a shorted capacitor of polar (Pca21) HfO2 (001) between W(110) electrodes, 8 cation planes thick, bcc W strained to fit the film, abrupt single-domain model, polarization counted from cubic fluorite, polarized from bottom to top, with one O moved from the film's outermost layer into the electrode at the top interface, one per 79 Å², neutral cell; PBEsol on r²SCAN+rVV10 geometries (remark: the same calculation in r2SCAN+rVV10 missed its lab check); energy to move that O into the electrode: 3.10 eV
short-circuited VN(111)/Hf0.5Zr0.5O2(001)/VN(111) capacitor with a polar Pca2_1 film and V-terminated electrodes, 8 cation planes thick, ordered alloy, rock-salt VN strained to fit the film, abrupt single-domain model, polarization counted from cubic fluorite, polarized from bottom to top, with one O moved from the film's outermost layer into the electrode at the top interface, one per 79 Å², neutral cell; r²SCAN+rVV10 (remark: this method missed its lab check; an electrode reconstructed; the vacancy moved or changed its form; the defect may be spread over several sites; includes a change in the film far from the defect); energy to move that O into the electrode: 1.31 eV
short-circuited TiC(111)/Hf0.5Zr0.5O2(001)/TiC(111) capacitor with a polar Pca2_1 film and Ti-terminated electrodes, 8 cation planes thick, ordered alloy, rock-salt TiC strained to fit the film, abrupt single-domain model, polarization counted from cubic fluorite, polarized from bottom to top, with one O moved from the film's outermost layer into the electrode at the bottom interface, one per 79 Å², neutral cell; PBEsol with a finer k-mesh on r²SCAN+rVV10 geometries (remark: the same calculation in r2SCAN+rVV10 missed its lab check; an electrode reconstructed; the defect may be spread over several sites; the film became distorted at an interface); energy to move that O into the electrode: 1.02 eV